Simulation summary

1T-HfS2 (space group P-3m1), +3.6% uniaxial strain along [1-100]
functional: PET-MAD-S 1.6+D3(BJ) (machine-learned potential)
mean κ_lat (T = 300 K): 11.15 W/m-K
phonon thermal conductivity perpendicular to the c-axis at 300 K: 15.45 W/m-K
κ_ph ∥ c at 300 K: 2.541 W/m-K
isotropic average of the lattice thermal conductivity tensor at 300 K in the absence of isotopic disorder: 11.23 W/m-K

GaAlP2 (space group P2/m)
functional: PET-OMAD-S (machine-learned potential)
mean κ_lat (T = 300 K): 26.70 W/m-K
isotropic average of the lattice thermal conductivity tensor at 300 K in the absence of isotopic disorder: 27.23 W/m-K

rhombohedral Bi2Te3 (space group R-3m), at 6 GPa
functional: PET-OMAD-S+D3(BJ) (machine-learned potential)
mean κ_lat (T = 300 K): 5.860 W/m-K
phonon thermal conductivity perpendicular to the c-axis at 300 K: 4.982 W/m-K
κ_ph ∥ c at 300 K: 7.615 W/m-K
isotropic average of the lattice thermal conductivity tensor at 300 K in the absence of isotopic disorder: 5.920 W/m-K
measured: Bi2Te3 (R-3m) at ambient pressure: thermal conductivity 3 W/(m K), thermal conductivity 0.007 W/(cm K) (along c, 298 K); Bi2Te3 (rhombohedral, R-3m) at ambient pressure: thermal conductivity 1.5 W/(m K) (in the basal plane, approximate value)

CdHg2Zn3S6 (space group P3m1)
functional: DFT (PBEsol)
remark: doubtful
mean κ_lat (T = 300 K): 1.675 W/m-K
κ_ph ∥ c at 300 K: 0.749 W/m-K
isotropic average of the lattice thermal conductivity tensor at 300 K in the absence of isotopic disorder: 1.706 W/m-K

zincblende gallium mononitride (space group F-43m), at 4 GPa
functional: PET-OMat-S (machine-learned potential)
mean κ_lat (T = 300 K): 226.3 W/m-K
isotropic average of the lattice thermal conductivity tensor at 300 K in the absence of isotopic disorder: 321.2 W/m-K
measured: GaN (wurtzite, P63mc) at ambient pressure: thermal conductivity 2.25 W/(cm K) (300 K)

Al4As3Sb (space group Pmm2), at 3 GPa
functional: PET-OMAD-S+D3(BJ) (machine-learned potential)
mean κ_lat (T = 300 K): 26.25 W/m-K
isotropic average of the lattice thermal conductivity tensor at 300 K in the absence of isotopic disorder: 26.49 W/m-K

GaAl4N5 (space group Immm), at 3 GPa
functional: PET-OMat-S (machine-learned potential)
mean κ_lat (T = 300 K): 23.68 W/m-K
isotropic average of the lattice thermal conductivity tensor at 300 K in the absence of isotopic disorder: 23.80 W/m-K

SnGeSi4 (space group P3m1), at 4 GPa
functional: PET-OMat-S (machine-learned potential)
mean κ_lat (T = 300 K): 33.10 W/m-K
phonon thermal conductivity perpendicular to the c-axis at 300 K: 39.14 W/m-K
κ_ph ∥ c at 300 K: 21.02 W/m-K
isotropic average of the lattice thermal conductivity tensor at 300 K in the absence of isotopic disorder: 37.04 W/m-K

GaAl2BN4 (space group I-42m), -3% biaxial strain in the (001) plane
functional: PET-OMAD-S (machine-learned potential)
mean κ_lat (T = 300 K): 88.69 W/m-K
phonon thermal conductivity perpendicular to the c-axis at 300 K: 94.84 W/m-K
κ_ph ∥ c at 300 K: 76.38 W/m-K
isotropic average of the lattice thermal conductivity tensor at 300 K in the absence of isotopic disorder: 93.52 W/m-K

ScCu2InO4 (space group P-3m1)
functional: PET-OMat-S (machine-learned potential)
mean κ_lat (T = 300 K): 16.26 W/m-K
phonon thermal conductivity perpendicular to the c-axis at 300 K: 14.73 W/m-K
κ_ph ∥ c at 300 K: 19.33 W/m-K
isotropic average of the lattice thermal conductivity tensor at 300 K in the absence of isotopic disorder: 16.64 W/m-K

ringwoodite (dimagnesium silicate)
functional: DFT (r2SCAN)
mean κ_lat (T = 300 K): 35.73 W/m-K
isotropic average of the lattice thermal conductivity tensor at 300 K in the absence of isotopic disorder: 36.98 W/m-K
measured: Mg2SiO4 (Pnma): thermal conductivity 3.4 W/(m K) (ceramic, 298 K, sintered, bulk density 2.8 g/cm3)

Al3PAsSb (space group C222_1), at 4.5 GPa
functional: PET-OMat-S+D3(BJ) (machine-learned potential)
mean κ_lat (T = 300 K): 21.92 W/m-K
isotropic average of the lattice thermal conductivity tensor at 300 K in the absence of isotopic disorder: 22.15 W/m-K

ferroelectric lithium metaniobate (space group R3c)
functional: DFT (r2SCAN)
mean κ_lat (T = 300 K): 4.479 W/m-K
phonon thermal conductivity perpendicular to the c-axis at 300 K: 3.995 W/m-K
κ_ph ∥ c at 300 K: 5.447 W/m-K
isotropic average of the lattice thermal conductivity tensor at 300 K in the absence of isotopic disorder: 4.486 W/m-K
measured: thermal conductivity 4.18 W/(m K), thermal conductivity 4.5 W/(m K) (single crystal, in the basal plane, 300 K), thermal conductivity 4.4 W/(m K) (single crystal, along c, 300 K)

CdZn2Se3 (space group P3m1)
functional: PET-OMat-S+D3(BJ) (machine-learned potential)
mean κ_lat (T = 300 K): 4.306 W/m-K
phonon thermal conductivity perpendicular to the c-axis at 300 K: 4.585 W/m-K
κ_ph ∥ c at 300 K: 3.748 W/m-K
isotropic average of the lattice thermal conductivity tensor at 300 K in the absence of isotopic disorder: 4.405 W/m-K

ZrSnS4 (space group P3m1), 1 + 1 superlattice
functional: rev-vdW-DF2
mean κ_lat (T = 300 K): 9.444 W/m-K
phonon thermal conductivity perpendicular to the c-axis at 300 K: 13.41 W/m-K
κ_ph ∥ c at 300 K: 1.519 W/m-K
isotropic average of the lattice thermal conductivity tensor at 300 K in the absence of isotopic disorder: 9.621 W/m-K

Ca2SSe (space group R-3m), -0.75% biaxial strain in the (0001) plane
functional: PET-OMAD-S (machine-learned potential)
mean κ_lat (T = 300 K): 9.751 W/m-K
phonon thermal conductivity perpendicular to the c-axis at 300 K: 9.501 W/m-K
κ_ph ∥ c at 300 K: 10.25 W/m-K
isotropic average of the lattice thermal conductivity tensor at 300 K in the absence of isotopic disorder: 10.26 W/m-K

Ca2BN2Br (space group R-3m)
functional: PET-OMAD-S (machine-learned potential)
mean κ_lat (T = 300 K): 5.402 W/m-K
phonon thermal conductivity perpendicular to the c-axis at 300 K: 6.425 W/m-K
κ_ph ∥ c at 300 K: 3.355 W/m-K
isotropic average of the lattice thermal conductivity tensor at 300 K in the absence of isotopic disorder: 5.502 W/m-K

NaCaSb (space group F-43m)
functional: DFT (r2SCAN)
mean κ_lat (T = 300 K): 5.106 W/m-K
isotropic average of the lattice thermal conductivity tensor at 300 K in the absence of isotopic disorder: 5.146 W/m-K

chalcopyrite-type zinc silicon diphosphide, +0.8% uniaxial strain along [100]
functional: PET-OMat-S (machine-learned potential)
mean κ_lat (T = 300 K): 23.81 W/m-K
phonon thermal conductivity perpendicular to the c-axis at 300 K: 23.83 W/m-K
κ_ph ∥ c at 300 K: 23.78 W/m-K
isotropic average of the lattice thermal conductivity tensor at 300 K in the absence of isotopic disorder: 24.68 W/m-K

Zn4STe3 (space group Amm2)
functional: PET-OMAD-S (machine-learned potential)
mean κ_lat (T = 300 K): 8.300 W/m-K
isotropic average of the lattice thermal conductivity tensor at 300 K in the absence of isotopic disorder: 8.587 W/m-K

MgZnS2 (space group P3m1), at 8 GPa
functional: PET-OMat-S (machine-learned potential)
mean κ_lat (T = 300 K): 12.02 W/m-K
phonon thermal conductivity perpendicular to the c-axis at 300 K: 12.86 W/m-K
κ_ph ∥ c at 300 K: 10.33 W/m-K
isotropic average of the lattice thermal conductivity tensor at 300 K in the absence of isotopic disorder: 12.55 W/m-K

GaAlN2 (space group R-3m), at 1.5 GPa
functional: PET-OMAD-S (machine-learned potential)
mean κ_lat (T = 300 K): 17.61 W/m-K
phonon thermal conductivity perpendicular to the c-axis at 300 K: 18.17 W/m-K
κ_ph ∥ c at 300 K: 16.50 W/m-K
isotropic average of the lattice thermal conductivity tensor at 300 K in the absence of isotopic disorder: 17.72 W/m-K

germanium disulphide (GeS2) (space group P4_2/nmc)
functional: PET-OMAD-S+D3(BJ) (machine-learned potential)
mean κ_lat (T = 300 K): 15.90 W/m-K
phonon thermal conductivity perpendicular to the c-axis at 300 K: 23.27 W/m-K
κ_ph ∥ c at 300 K: 1.161 W/m-K
isotropic average of the lattice thermal conductivity tensor at 300 K in the absence of isotopic disorder: 16.59 W/m-K

wurtzite magnesium selenide (space group P6_3mc)
functional: DFT (r2SCAN)
mean κ_lat (T = 300 K): 25.40 W/m-K
phonon thermal conductivity perpendicular to the c-axis at 300 K: 24.30 W/m-K
κ_ph ∥ c at 300 K: 27.61 W/m-K
isotropic average of the lattice thermal conductivity tensor at 300 K in the absence of isotopic disorder: 28.17 W/m-K